First-principles data

crystal & case & method & remark & result \\
\hline
gaseous TeH(vinyl) & name: hydrido(vinyl)tellurium & G0W0@ωB97X-D3(BJ)//ωB97X-D3(BJ) & not checked against measurements & ionisation energy of occupied level 2, counted from the highest, degenerate levels grouped 10.7 eV; ionisation energy of occupied level 3, counted from the highest, degenerate levels grouped 11.2 eV; ionisation energy of occupied level 4, counted from the highest, degenerate levels grouped 12.6 eV; ionisation energy of occupied level 5, counted from the highest, degenerate levels grouped 14.6 eV; ionisation energy of occupied level 6, counted from the highest, degenerate levels grouped 16.0 eV; ionisation energy of occupied level 7, counted from the highest, degenerate levels grouped 18.5 eV \\
gaseous InH2Br & name: bromodihydridoindium & G0W0@ωB97X-D3(BJ)//ωB97X-D3(BJ) & not checked against measurements & ionisation energy of occupied level 2, counted from the highest, degenerate levels grouped 10.6 eV; ionisation energy of occupied level 3, counted from the highest, degenerate levels grouped 11.2 eV; ionisation energy of occupied level 4, counted from the highest, degenerate levels grouped 11.8 eV; ionisation energy of occupied level 5, counted from the highest, degenerate levels grouped 14.9 eV; ionisation energy of occupied level 6, counted from the highest, degenerate levels grouped 23.3 eV; ionisation energy of occupied level 7, counted from the highest, degenerate levels grouped 25.4 eV \\
gaseous Mg(NH2)2 & name: diamidomagnesium & G0W0@ωB97X-D3(BJ)//ωB97X-D3(BJ) & not checked against measurements & ionisation energy of occupied level 2, counted from the highest, degenerate levels grouped 12.0 eV; ionisation energy of occupied level 3, counted from the highest, degenerate levels grouped 12.9 eV; ionisation energy of occupied level 4, counted from the highest, degenerate levels grouped 15.3 eV; ionisation energy of occupied level 5, counted from the highest, degenerate levels grouped 25.0 eV \\
gaseous BeO & name: beryllium monoxide & G0W0@ωB97X-D3(BJ)//ωB97X-D3(BJ) & not checked against measurements & ionisation energy of occupied level 2, counted from the highest, degenerate levels grouped 11.1 eV; ionisation energy of occupied level 3, counted from the highest, degenerate levels grouped 26.5 eV \\
gaseous MgH2 & name: magnesium dihydride & G0W0@ωB97X-D3(BJ)//ωB97X-D3(BJ) & not checked against measurements & ionisation energy of occupied level 2, counted from the highest, degenerate levels grouped 11.3 eV \\
gaseous SnCl2(OH)2 & name: dichlorodihydroxotin & G0W0@ωB97X-D3(BJ)//ωB97X-D3(BJ) & not checked against measurements & ionisation energy of occupied level 2, counted from the highest, degenerate levels grouped 12.4 eV; ionisation energy of occupied level 3, counted from the highest, degenerate levels grouped 12.7 eV; ionisation energy of occupied level 4, counted from the highest, degenerate levels grouped 13.4 eV; ionisation energy of occupied level 5, counted from the highest, degenerate levels grouped 13.7 eV; ionisation energy of occupied level 6, counted from the highest, degenerate levels grouped 14.3 eV; ionisation energy of occupied level 7, counted from the highest, degenerate levels grouped 16.0 eV \\
gaseous Sn(dmae)2 & name: bis(2-dimethylaminoethoxo)tin & G0W0@ωB97X-D3(BJ)//ωB97X-D3(BJ) & not checked against measurements & ionisation energy of occupied level 2, counted from the highest, degenerate levels grouped 8.7 eV; ionisation energy of occupied level 3, counted from the highest, degenerate levels grouped 9.1 eV; ionisation energy of occupied level 4, counted from the highest, degenerate levels grouped 9.5 eV; ionisation energy of occupied level 5, counted from the highest, degenerate levels grouped 10.2 eV; ionisation energy of occupied level 6, counted from the highest, degenerate levels grouped 11.0 eV; ionisation energy of occupied level 7, counted from the highest, degenerate levels grouped 12.5 eV \\
gaseous InMe2Et & name: ethyldimethylindium & G0W0@ωB97X-D3(BJ)//ωB97X-D3(BJ) & not checked against measurements & ionisation energy of occupied level 2, counted from the highest, degenerate levels grouped 9.2 eV; ionisation energy of occupied level 3, counted from the highest, degenerate levels grouped 12.4 eV; ionisation energy of occupied level 4, counted from the highest, degenerate levels grouped 12.8 eV; ionisation energy of occupied level 5, counted from the highest, degenerate levels grouped 13.6 eV; ionisation energy of occupied level 6, counted from the highest, degenerate levels grouped 14.5 eV; ionisation energy of occupied level 7, counted from the highest, degenerate levels grouped 14.9 eV \\
gaseous TeO3 & name: tellurium trioxide & G0W0@ωB97X-D3(BJ)//ωB97X-D3(BJ) & not checked against measurements & ionisation energy of occupied level 2, counted from the highest, degenerate levels grouped 12.9 eV; ionisation energy of occupied level 3, counted from the highest, degenerate levels grouped 15.2 eV; ionisation energy of occupied level 4, counted from the highest, degenerate levels grouped 15.3 eV; ionisation energy of occupied level 5, counted from the highest, degenerate levels grouped 19.7 eV; ionisation energy of occupied level 6, counted from the highest, degenerate levels grouped 30.0 eV; ionisation energy of occupied level 7, counted from the highest, degenerate levels grouped 32.0 eV \\
gaseous InH2(SMe) & name: dihydrido(methanethiolato)indium & G0W0@ωB97X-D3(BJ)//ωB97X-D3(BJ) & not checked against measurements & ionisation energy of occupied level 2, counted from the highest, degenerate levels grouped 9.8 eV; ionisation energy of occupied level 3, counted from the highest, degenerate levels grouped 10.9 eV; ionisation energy of occupied level 4, counted from the highest, degenerate levels grouped 12.4 eV; ionisation energy of occupied level 5, counted from the highest, degenerate levels grouped 14.1 eV; ionisation energy of occupied level 6, counted from the highest, degenerate levels grouped 14.9 eV; ionisation energy of occupied level 7, counted from the highest, degenerate levels grouped 15.2 eV \\
gaseous ZnEt(iPr) & name: ethyl(isopropyl)zinc & G0W0@ωB97X-D3(BJ)//ωB97X-D3(BJ) & not checked against measurements & ionisation energy of occupied level 2, counted from the highest, degenerate levels grouped 10.4 eV; ionisation energy of occupied level 3, counted from the highest, degenerate levels grouped 11.8 eV; ionisation energy of occupied level 4, counted from the highest, degenerate levels grouped 12.2 eV; ionisation energy of occupied level 5, counted from the highest, degenerate levels grouped 12.6 eV; ionisation energy of occupied level 6, counted from the highest, degenerate levels grouped 13.4 eV; ionisation energy of occupied level 7, counted from the highest, degenerate levels grouped 13.8 eV \\
gaseous BiPh3 & name: triphenylbismuth & G0W0@ωB97X-D3(BJ)//ωB97X-D3(BJ) & not checked against measurements & ionisation energy of occupied level 2, counted from the highest, degenerate levels grouped 9.0 eV; ionisation energy of occupied level 3, counted from the highest, degenerate levels grouped 9.2 eV; ionisation energy of occupied level 4, counted from the highest, degenerate levels grouped 9.4 eV; ionisation energy of occupied level 5, counted from the highest, degenerate levels grouped 10.0 eV; ionisation energy of occupied level 6, counted from the highest, degenerate levels grouped 12.0 eV; ionisation energy of occupied level 7, counted from the highest, degenerate levels grouped 12.5 eV \\
gaseous InCpCl2 & name: dichloro(cyclopentadienyl)indium & G0W0@ωB97X-D3(BJ)//ωB97X-D3(BJ) & not checked against measurements & ionisation energy of occupied level 2, counted from the highest, degenerate levels grouped 11.4 eV; ionisation energy of occupied level 3, counted from the highest, degenerate levels grouped 11.9 eV; ionisation energy of occupied level 4, counted from the highest, degenerate levels grouped 12.3 eV; ionisation energy of occupied level 5, counted from the highest, degenerate levels grouped 13.1 eV; ionisation energy of occupied level 6, counted from the highest, degenerate levels grouped 13.6 eV; ionisation energy of occupied level 7, counted from the highest, degenerate levels grouped 14.2 eV \\
gaseous GaCl2(Me-amd) & name: dichloro(N,N'-dimethylacetamidinato)gallium & G0W0@ωB97X-D3(BJ)//ωB97X-D3(BJ) & not checked against measurements & ionisation energy of occupied level 2, counted from the highest, degenerate levels grouped 10.9 eV; ionisation energy of occupied level 3, counted from the highest, degenerate levels grouped 11.0 eV; ionisation energy of occupied level 4, counted from the highest, degenerate levels grouped 11.1 eV; ionisation energy of occupied level 5, counted from the highest, degenerate levels grouped 11.9 eV; ionisation energy of occupied level 6, counted from the highest, degenerate levels grouped 12.3 eV; ionisation energy of occupied level 7, counted from the highest, degenerate levels grouped 12.9 eV \\
gaseous TeHEt & name: ethylhydridotellurium & G0W0@ωB97X-D3(BJ)//ωB97X-D3(BJ) & not checked against measurements & ionisation energy of occupied level 2, counted from the highest, degenerate levels grouped 10.5 eV; ionisation energy of occupied level 3, counted from the highest, degenerate levels grouped 12.1 eV; ionisation energy of occupied level 4, counted from the highest, degenerate levels grouped 13.2 eV; ionisation energy of occupied level 5, counted from the highest, degenerate levels grouped 13.6 eV; ionisation energy of occupied level 6, counted from the highest, degenerate levels grouped 14.9 eV; ionisation energy of occupied level 7, counted from the highest, degenerate levels grouped 15.9 eV \\
gaseous SbH2(OiPr) & name: dihydrido(isopropoxo)antimony & G0W0@ωB97X-D3(BJ)//ωB97X-D3(BJ) & not checked against measurements & ionisation energy of occupied level 2, counted from the highest, degenerate levels grouped 10.1 eV; ionisation energy of occupied level 3, counted from the highest, degenerate levels grouped 10.9 eV; ionisation energy of occupied level 4, counted from the highest, degenerate levels grouped 12.2 eV; ionisation energy of occupied level 5, counted from the highest, degenerate levels grouped 12.8 eV; ionisation energy of occupied level 6, counted from the highest, degenerate levels grouped 13.2 eV; ionisation energy of occupied level 7, counted from the highest, degenerate levels grouped 13.3 eV \\
gaseous SnS2 & name: tin disulfide & G0W0@ωB97X-D3(BJ)//ωB97X-D3(BJ) & not checked against measurements & ionisation energy of occupied level 2, counted from the highest, degenerate levels grouped 10.8 eV; ionisation energy of occupied level 3, counted from the highest, degenerate levels grouped 11.8 eV; ionisation energy of occupied level 4, counted from the highest, degenerate levels grouped 14.8 eV; ionisation energy of occupied level 5, counted from the highest, degenerate levels grouped 21.3 eV; ionisation energy of occupied level 6, counted from the highest, degenerate levels grouped 21.8 eV \\